rock-salt magnesium oxide, Mg vacancy neighboring substitutional N on the O site, q = -2, S = 1/2, near-C4v symmetry by PBEsol on HSE06 geometries -> net spin on all the Mg atoms 0.05 electrons, net spin on all the N atoms 0.79 electrons, net spin on all the O atoms 0.16 electrons
low quartz (silica), substitutional N on the O site neighboring substitutional Mg on the Si site, charge state +1, total spin 1, approximate point group C1 by r2SCAN on HSE06 geometries -> net spin on all the Mg atoms 0.00 electrons, net spin on all the N atoms 1.36 electrons, net spin on all the O atoms 0.58 electrons, net spin on all the Si atoms 0.06 electrons